First-principles data

At the an optimally tuned hybrid (PBE-based, with a spin-orbit correction) level, zincblende CdTe in F$\bar{4}$3m shows an offset of the lowest direct gap above the band gap, calculated with the optimally tuned hybrid of 0.00 eV.

According to an optimally tuned hybrid (PBE-based), calcite-type ScBO$_{3}$ has an offset of the lowest direct gap above the band gap, calculated with the optimally tuned hybrid of 0.00 eV, a tuned short-range Fock exchange fraction α of 32.0 % and a spatial spread of the Wannier orbital on which the hybrid functional is tuned of 0.92 Å².

According to an optimally tuned hybrid (PBE-based, with a spin-orbit correction), rhombohedral YZnPO in R$\bar{3}$m has an offset of the lowest direct gap above the band gap, calculated with the optimally tuned hybrid of 0.07 eV.

At the an optimally tuned hybrid (PBE-based, with a spin-orbit correction) level, orthorhombic RuSi$_{2}$ in Cmce shows an offset of the lowest direct gap above the band gap, calculated with the optimally tuned hybrid of 0.02 eV.

According to an optimally tuned hybrid (PBE-based, with a spin-orbit correction), rhombohedral SnS$_{2}$ in R$\bar{3}$m has an offset of the lowest direct gap above the band gap, calculated with the optimally tuned hybrid of 0.25 eV.

According to an optimally tuned hybrid (PBE-based, with a spin-orbit correction), Cu3SbS3 in P212121 has an offset of the lowest direct gap above the band gap, calculated with the optimally tuned hybrid of 0.16 eV.

At the an optimally tuned hybrid (PBE-based, with a spin-orbit correction) level, tetragonal In$_{2}$AlP$_{3}$ in I$\bar{4}$m2 shows an offset of the lowest direct gap above the band gap, calculated with the optimally tuned hybrid of 0.00 eV.

At the an optimally tuned hybrid (PBE-based, with a spin-orbit correction) level, orthorhombic ordered In$_{0.5}$GaAl$_{0.5}$O$_{3}$ in Pna2$_{1}$ shows an offset of the lowest direct gap above the band gap, calculated with the optimally tuned hybrid of 0.00 eV.

At the an optimally tuned hybrid (PBE-based, with a spin-orbit correction) level, tetragonal Ag$_{2}$BeSnS$_{4}$ in I$\bar{4}$ shows an offset of the lowest direct gap above the band gap, calculated with the optimally tuned hybrid of 0.00 eV.

At the an optimally tuned hybrid (PBE-based, with a spin-orbit correction) level, trigonal Mg$_{2}$HgF$_{6}$ in P$\bar{3}$1m shows an offset of the lowest direct gap above the band gap, calculated with the optimally tuned hybrid of 0.73 eV.

According to an optimally tuned hybrid (PBE-based, with a spin-orbit correction), tetragonal ordered Hf$_{0.5}$Zr$_{0.5}$O$_{2}$ in P$\bar{4}$m2 has an offset of the lowest direct gap above the band gap, calculated with the optimally tuned hybrid of 0.08 eV.

At the an optimally tuned hybrid (PBE-based, with a spin-orbit correction) level, hexagonal ordered GaTe$_{0.25}$Se$_{0.75}$ in P6$_{3}$mc shows an offset of the lowest direct gap above the band gap, calculated with the optimally tuned hybrid of 0.00 eV.